Simulation summary

formula, space group, method, mean distance from Ca to its 8 nearest neighbours [Å], mean distance from Sr to its 8 nearest neighbours [Å]
SrCa2Ag2Zn, C2/m, DFT-r2SCAN, 3.237, 3.276